Simulation summary

the third transition state in the aqueous cleavage of the Si-Si bond of SiF3-SiH2PH2 (a cluster model of phosphorus-doped silicon) by HF2⁻, 3 further explicit waters, etchant at 1 mol/L, associative path; at this point: Si-Si breaks
functional: ωB97M-V/SMD//B3LYP-D4
Wiberg bond index (WBI) for the Si-Si bond to the departing group: 0.10
partial charge on the central Si from IAO population analysis: 2.06 e
net atomic charge of the leaving Si from IAO population analysis: -0.20 e

second transition state in the aqueous oxidation of the Si-Si bond of SiH2-Si on an edge of a ten-atom cage cut from silicon and capped with H, as on a (100) face (a cluster model of silicon) by H2O2 with F⁻, 3 further explicit waters, etchant at 1 mol/L, its parts already together, multistep oxidation; at this point: Si-O forms, Si-Si breaks, O-O breaks and H transfer
functional: ωB97M-V/SMD//B3LYP-D4
Wiberg bond index (WBI) for the Si-Si bond to the departing group: 0.68
partial charge on the central Si from IAO population analysis: 0.56 e
net atomic charge of the leaving Si from IAO population analysis: 0.00 e

intermediate in the aqueous oxidation of the Si-Si bond of SiH(OSiH3)2-SiH3 (a cluster model of silicon's native oxide) by ClO⁻, 3 further explicit waters, etchant at 1 mol/L, multistep oxidation; at this point: adduct
functional: ωB97M-V/SMD//B3LYP-D4
Wiberg bond index (WBI) for the Si-Si bond to the departing group: 0.85
partial charge on the central Si from IAO population analysis: 1.22 e
net atomic charge of the leaving Si from IAO population analysis: 0.28 e

second transition state in the aqueous cleavage of the Si-Si bond of SiF3-Si(SiH3)2GeH3 (a cluster model of SiGe) by OH⁻, 3 further explicit waters, etchant at 1 mol/L, associative path; at this point: Si-O forms
functional: ωB97M-V/SMD//B3LYP-D4
Wiberg bond index (WBI) for the Si-Si bond to the departing group: 0.79
partial charge on the central Si from IAO population analysis: 1.69 e
net atomic charge of the leaving Si from IAO population analysis: -0.19 e
Wiberg bond index of the forming Si–O bond: 0.18